InGaZnO₄ in the amorphous state, nearest metal to an H on metal at interstitial H (charge -1) | LAK on r2SCAN geometries (remark: such values missed their lab check; a learned potential made the glass; some sites aren't minima in HSE06; some sites include a lasting rearrangement of the glass; most sites probably have a lower form) | magnitude of the ⁷¹Ga quadrupole coupling constant C_Q, averaged over 17 sites where the metal is Ga 19.5 MHz | lowest gallium-71 quadrupolar coupling magnitude C_Q across 17 sites where the atom is gallium 6.7 MHz | upper end of the range of unsigned ⁷¹Ga quadrupole couplings C_Q at 17 such gallium sites 37.0 MHz | 1σ site-to-site scatter of the unsigned ⁷¹Ga quadrupole coupling C_Q (e²qQ/h) for 17 sites where the atom in question is Ga 9.4 MHz | size of the quadrupole coupling C_Q of ⁷¹Ga (mean over the 8 sites where it's bonded to 3 O and 1 H) 19.5 MHz | size of the quadrupole coupling C_Q of ⁷¹Ga (mean over the 7 sites where it's bonded to 4 O and 1 H) 22.6 MHz